r²SCAN+rVV10 run on C₁₀H₁₈O₄Sn₂ in #2 finished: elastic modulus c24 = -10.7 GPa, elastic modulus c25 = 0.2 GPa, elastic modulus c26 = 2.2 GPa, elastic modulus c34 = -3.8 GPa, elastic modulus c35 = 4.2 GPa, elastic modulus c36 = 3.4 GPa
r²SCAN+U run on La₂FeInO₆ in #14 finished: elastic modulus c44 = 88.0 GPa, elastic modulus c55 = 74.1 GPa, elastic modulus c66 = 69.2 GPa, elastic modulus c15 = -0.9 GPa, elastic modulus c25 = -5.9 GPa, elastic modulus c35 = 7.9 GPa
r²SCAN+U run on Fe₃V(PO₄)₄ in #6 finished: elastic modulus c46 = 2.0 GPa
DFT-r2SCAN run on MgNi₆Al₅ in #71 finished: elastic modulus c11 = 299 GPa, elastic modulus c12 = 135 GPa, elastic modulus c13 = 50.1 GPa, elastic modulus c22 = 208 GPa, elastic modulus c23 = 137 GPa, elastic modulus c33 = 292 GPa
DFT-r2SCAN run on Ti₃VPt₁₂ in #123 finished: elastic modulus c11 = 363 GPa, elastic modulus c12 = 203 GPa, elastic modulus c13 = 198 GPa, elastic modulus c33 = 364 GPa, elastic modulus c44 = 144 GPa, elastic modulus c66 = 148 GPa
r²SCAN+U run on V6O7F5 in P1 finished: elastic modulus c11 = 227 GPa, elastic modulus c12 = 149 GPa, elastic modulus c13 = 136 GPa, elastic modulus c22 = 263 GPa, elastic modulus c23 = 121 GPa, elastic modulus c33 = 311 GPa
DFT-r2SCAN run on LaRh₆GeSi₃ in #187 finished: elastic modulus c11 = 319 GPa, elastic modulus c12 = 130 GPa, elastic modulus c13 = 161 GPa, elastic modulus c33 = 295 GPa, elastic modulus c44 = 97.6 GPa
DFT-r2SCAN run on SrCa₄P₈ in #12 finished: elastic modulus c44 = 36.1 GPa, elastic modulus c55 = 46.2 GPa, elastic modulus c66 = 38.7 GPa, elastic modulus c15 = -9.1 GPa, elastic modulus c25 = 9.7 GPa, elastic modulus c35 = -1.5 GPa
r²SCAN+U run on Ni₆OF₁₁ in #1 finished: elastic modulus c24 = -18.3 GPa, elastic modulus c25 = 0.9 GPa, elastic modulus c26 = -1.0 GPa, elastic modulus c34 = -18.5 GPa, elastic modulus c35 = -0.2 GPa, elastic modulus c36 = 1.6 GPa
DFT-r2SCAN run on Ba₂GaSi in #38 finished: elastic modulus c44 = 17.9 GPa, elastic modulus c55 = 11.5 GPa, elastic modulus c66 = 32.0 GPa
r²SCAN+rVV10 run on La₄Bi₃Se in #13 finished: elastic modulus c11 = 98.4 GPa, elastic modulus c12 = 29.8 GPa, elastic modulus c13 = 43.9 GPa, elastic modulus c22 = 98.7 GPa, elastic modulus c23 = 43.9 GPa, elastic modulus c33 = 84.5 GPa
DFT-r2SCAN run on K₃VO(CO₃)(O₂)₂ in #8 finished: elastic modulus c46 = -0.4 GPa
r²SCAN+U run on CaMn(CO₃)₂ in #148 finished: elastic modulus c11 = 186 GPa, elastic modulus c12 = 79.7 GPa, elastic modulus c13 = 67.5 GPa, elastic modulus c33 = 105 GPa, elastic modulus c44 = 38.7 GPa, elastic modulus c14 = 19.8 GPa
DFT-r2SCAN run on Nb2NiSi2 in Immm finished: elastic modulus c11 = 366 GPa, elastic modulus c12 = 148 GPa, elastic modulus c13 = 125 GPa, elastic modulus c22 = 373 GPa, elastic modulus c23 = 118 GPa, elastic modulus c33 = 419 GPa
r²SCAN+U+rVV10 run on Ga2VBr8 in C2/m finished: elastic modulus c11 = 19.0 GPa, elastic modulus c12 = 10.4 GPa, elastic modulus c13 = 5.3 GPa, elastic modulus c22 = 11.5 GPa, elastic modulus c23 = 5.8 GPa, elastic modulus c33 = 43.8 GPa
DFT-r2SCAN run on Sm-type dysprosium finished: elastic modulus c11 = 82.4 GPa, elastic modulus c12 = 25.4 GPa, elastic modulus c13 = 16.9 GPa, elastic modulus c33 = 87.6 GPa, elastic modulus c44 = 25.4 GPa, elastic modulus c14 = 4.8 GPa
DFT-r2SCAN run on SrAl₂(P₂O₇)₂ in #2 finished: elastic modulus c45 = 7.2 GPa, elastic modulus c46 = 3.9 GPa, elastic modulus c56 = 10.7 GPa
DFT-r2SCAN run on CaZrAs2 in R-3m finished: elastic modulus c11 = 145 GPa, elastic modulus c12 = 37.7 GPa, elastic modulus c13 = 49.3 GPa, elastic modulus c33 = 130 GPa, elastic modulus c44 = 62.8 GPa, elastic modulus c14 = 19.7 GPa
r²SCAN+rVV10 run on Ca3InSb2N in Immm finished: elastic modulus c11 = 98.4 GPa, elastic modulus c12 = 34.0 GPa, elastic modulus c13 = 34.9 GPa, elastic modulus c22 = 129 GPa, elastic modulus c23 = 18.0 GPa, elastic modulus c33 = 114 GPa
DFT-r2SCAN run on Ni3P in Cmcm finished: elastic modulus c44 = 63.5 GPa, elastic modulus c55 = 106 GPa, elastic modulus c66 = 88.5 GPa
r²SCAN+rVV10 run on Cs₂Y₂PuS₆ in #12 finished: elastic modulus c44 = 15.9 GPa, elastic modulus c55 = 14.9 GPa, elastic modulus c66 = 27.4 GPa, elastic modulus c15 = -6.5 GPa, elastic modulus c25 = 6.3 GPa, elastic modulus c35 = -0.4 GPa
DFT-r2SCAN run on Zr₆C₂N in #136 finished: elastic modulus c11 = 258 GPa, elastic modulus c12 = 142 GPa, elastic modulus c13 = 95.9 GPa, elastic modulus c33 = 328 GPa, elastic modulus c44 = 100 GPa, elastic modulus c66 = 116 GPa
DFT-r2SCAN run on Li₂BeGeS₄ in #82 finished: elastic modulus c16 = -0.9 GPa
r²SCAN+rVV10 run on RbAuI₆ in #2 finished: elastic modulus c44 = 6.6 GPa, elastic modulus c55 = 10.3 GPa, elastic modulus c66 = 8.3 GPa, elastic modulus c14 = 1.6 GPa, elastic modulus c15 = 1.9 GPa, elastic modulus c16 = 1.2 GPa